First-principles data

According to r2SCAN+rVV10, Cs2 Ir1 S2 (#71) has a calculated fundamental gap including spin–orbit effects of 0.00 eV.

According to HSE06, Pt1 S4 Se2 Ta2 (#12) has a calculated fundamental gap including spin–orbit effects of 0.00 eV.